DFT results

Crystal  Space group  Case  Functional  Remark  Length of the most stretched Ti–N bond at 14% shear strain [Å]  Length of the most stretched Ti–N bond at 17.5% shear strain [Å]  Length of the most stretched Ti–N bond at 21% shear strain [Å]  Length of the most stretched Ti–N bond at 24.5% shear strain [Å]
TiN  Fm$\bar{3}$m, cubic  (110)[1$\bar{1}$0] shear superimposed on a constant hydrostatic tensile stress of 2 GPa, other stress components relaxed, stress and strain relative to the hydrostatic state  DFT (r2SCAN)  past the first instability in r2SCAN  2.309  2.368  2.430  2.495